Computed values

Task: estimate the HSE06 result for a Sn(Si) center in beta-trisilicon tetranitride (charge -1, spin 1/2, about Cs symmetry, nucleus: N with 2 Si at 1.68 Å and 1 Sn at 2.03 Å, 2.03 Å from the atom with the most spin) (remark: this charge is never the stable one).
Answer: ¹⁴N principal hyperfine coupling constant (smallest in magnitude) 46.9 MHz, ¹⁴N principal hyperfine coupling constant (middle by magnitude) 47.1 MHz, largest-magnitude principal component of the nitrogen-14 hyperfine interaction 72.5 MHz and core contribution to A_iso(¹⁴N) -7.78 MHz

Q: What does r2SCAN+rVV10 on r2SCAN geometries give for an excess Rh atom dissolved in fluorosilicate glass (SiOF) at 7% F (net charge 0, mean of the cells) (remark: not checked against measurements; the glass is a bond-switching model)?
A: The Em for migration 10 Å away from the lowest-energy site is 0.82 eV.

Task: estimate the HSE06 result for an As dangling bond (backed by one As, one Ga and one In) with O in place of the As near the interface of Al2O3 on As-terminated In0.5Ga0.5As(001) (depth 0.9 Å in the In₀.₅Ga₀.₅As, upper As-terminated (001) face against Al₂O₃, interface 1) (remark: one site in one model).
Answer: net spin moment, q = 0 0.00 μB, d(O–As), shortest bond of the O atom, q = 0 1.793 Å and IAO charge on the oxygen atom (q = 0) -0.84 e

Task: estimate the harmonic transition-state theory on r2SCAN+rVV10//rev-vdW-DF2 result for the reaction WOF4* + Si* → WOF3* + SiF* on Si-terminated tetragonal WSi2(112) (remark: the same calculation in rev-vdW-DF2 missed its lab check on barriers).
Answer: log10 k_fwd (s⁻¹ per site, unit coverages) at 200 °C 7.7, log10 k_fwd (s⁻¹ per site, unit coverages) at 300 °C 8.5 and log10 k_fwd (s⁻¹ per site, unit coverages) at 400 °C 9.1

Task: estimate the LDA on r2SCAN+rVV10 geometries result for a free-standing (001) slab of polar orthorhombic (Pca21) HfO₂ with 6 cation layers (c as the polar axis, H⁺ adsorbed on the negative surface and O exchanged for N on the positive surface, 1 of each per cell of area 26 Å²) (remark: not checked against measurements).
Answer: surface energy σ (mean of both faces, relative to the crystal and free NH3 and H2O at 0 K) 2.5 J/m2, excess energy over the bulk monoclinic (P21/c) polymorph and free NH₃ and H₂O molecules at 0 K 743.6 meV per cation and bulk energy difference ΔE, parent phase minus monoclinic (P21/c) phase 48.6 meV per cation

Q: What does r2SCAN give for a Zn atom (bonded to 4 O; 3.67 Å from the defect) at an O vacancy (charge +2; the missing O was bonded to 3 In and 1 Ga; nearest metals Ga at 1.6 Å, In at 2.1 Å, In at 2.5 Å, In at 2.8 Å and In at 3.3 Å) in amorphous multicomponent oxide with In, Ga and Zn cations in a mole ratio of 4:1:1 (remark: such values missed their lab check; a learned potential made the glass)?
A: The C_Q (e²qQ/h) of ⁶⁷Zn is 25.7 MHz and the EFG asymmetry parameter η is 0.61.

Q: What does ωB97M-V//ωB97X-D3(BJ) give for an intermediate of the gas-phase ligand exchange Pt(CH3)2(cod) + AlH3 → PtH(CH3)(cod) + AlH2(CH3) (singlet, with both the old and the new bonds; cod: 1,5-cyclooctadiene) (remark: not checked against measurements)?
A: The enthalpy at 298 K with respect to the infinitely separated reactants is -84.3 kJ mol⁻¹.

Task: estimate the rev-vdW-DF2//r2SCAN+rVV10 result for the reaction Hf(NEtMe)4 → Hf(NEtMe)3* + NEtMe* (Hf(NEtMe)4 = tetrakis(ethylmethylamido)hafnium) on amorphous Al2O3 with 7.2 OH per nm² (2.22 nm² cell) (remark: r2SCAN+rVV10 missed its lab check on barriers; one patch of a glass that a learned potential made; the slab has a lower form).
Answer: apparent barrier (transition state vs. separated reactants) -0.49 eV